First-principles data

With HSE06+SOC, we obtain for the In₀.₁₂₅Ga₀.₈₇₅As₀.₆₈₇₅P₀.₃₁₂₅/In₀.₃₁₂₅Al₀.₀₆₂₅Ga₀.₆₂₅As heterojunction on GaAs(001) an electron barrier from the first layer into the second of -0.242 eV, a hole barrier from the first layer into the second of -0.198 eV, a calculated first layer's gap of 1.44 eV and a calculated second layer's gap of 1.00 eV.
Calculations on CuGaSe₂(110) [I4̄2d]/Si(110) [Fd3̄m] with r²SCAN+rVV10 yield a work of separation of 2.05 J/m², a shortest distance across of 2.23 Å and an interface dipole of -0.283 eV.
With r²SCAN+rVV10, we obtain for P63mc GaN(11-20) on Fm-3m Mg2Si(111) a work of separation of 1.58 J/m², a shortest distance across of 2.01 Å and an interface dipole of 1.32 eV.
With r²SCAN+rVV10 with HSE06 band edges, we obtain for P-3m1 CaI2(0001) on R-3c Fe2O3(0001) a valence offset (film less substrate) of -1.13 eV and a conduction offset (film less substrate) of -0.296 eV.
With r²SCAN+rVV10, we obtain for Au(100) [Fm3̄m]/CuGaO₂(011̄2) [R3̄m] a shortest distance across of 2.72 Å and an interface dipole of 0.448 eV.
Calculations on the (201) surface of tetragonal Sr₂SiB₂O₇ (P4̄2₁m) with DFT (r2SCAN) yield an ionization energy of 5.89 eV.
With r²SCAN+rVV10 with HSE06 band edges, we obtain for the SnO₂(100) [P4₂/mnm]/MnF₂(100) [P4₂/mnm] heterojunction, coincidence cell 2 a valence offset (film less substrate) of -1.01 eV and a conduction offset (film less substrate) of -2.97 eV.
With r²SCAN+rVV10, we obtain for Fm-3m CaF2(110) on C2/m AlNbO4(20-1) a work of separation of 0.404 J/m², a shortest distance across of 2.25 Å and an interface dipole of -1.40 eV.
Calculations on In0.25Al0.1875Ga0.5625N/AlN on GaN(0001) with HSE06+SOC yield an electron barrier from the first layer into the second of 1.82 eV, a calculated first layer's gap of 2.68 eV and a calculated second layer's gap of 5.08 eV.
Calculations on LiI(100) [Fm3̄m]/Y₂O₃(110) [Ia3̄] with r²SCAN+rVV10 yield a work of separation of 0.829 J/m², a shortest distance across of 1.78 Å and an interface dipole of 1.41 eV.
With r²SCAN+rVV10, we obtain for ε-TaN-structured TaN(101̄1) covered by W(110) a work of separation of 4.20 J/m², a work of adhesion (at most twice the metal's surface energy) of 4.20 J/m², a contact angle of 85.8 degrees and a spacing of 1.48 Å.
Calculations on Al-terminated LiAlO₂(101) covered by V(110) with r²SCAN+rVV10 with HSE06 band edges yield an electron barrier of 2.55 eV.
Calculations on the LiCl(100) [Fm3̄m]/LuNbO₄(010) [C2/c] heterojunction with r²SCAN+rVV10 with HSE06 band edges yield a valence offset (film less substrate) of 0.493 eV and a conduction offset (film less substrate) of 3.18 eV.
With r²SCAN with hybrid band edges, we obtain for an amorphous TaYO₄/GaN stack (remark: a learned potential made the glass) a hole barrier of 1.15 eV.
With DFT (r2SCAN), we obtain for amorphous HfO₂ covered by NiPt (remark: a learned potential made the glass) a work function of the parted electrode of 4.74 eV and a unrelaxed work of separation of 1.84 J/m².
Calculations on the SrF₂(110) [Fm3̄m]/NaBr(100) [Fm3̄m] heterojunction, coincidence cell 3 with r²SCAN+rVV10 with HSE06 band edges yield a valence offset (film less substrate) of -2.70 eV and a conduction offset (film less substrate) of 1.03 eV.